Computed values

Compound; System; Method; Remark; Energy of the most stable bound state found, relative to the separated reactants [eV]; Reaction energy from the most strongly bound state found to the separated products [eV]
α-AlF3(01-12) with a single AlF3 ad-unit; ligand transfer F* + AlH(CH3)2 → H* + AlF(CH3)2, which hands H to the added Al atom (originally bonded to 5 F), cell area 1.92 nm²; rev-vdW-DF2//r2SCAN+rVV10; not checked against measurements; -2.79; 2.51
fluorinated wurtzite ZnO(10-10), with 11.9 F per nm²; ligand transfer F* + AlCl(CH3)2 → CH3* + AlFCl(CH3), which hands CH3 to a top Zn atom (originally bonded to 4 F and 1 O), 1.34 nm² cell; RPBE//r2SCAN+rVV10; "not checked against measurements; the surface is metastable, as it has a lower form"; -1.47; 1.27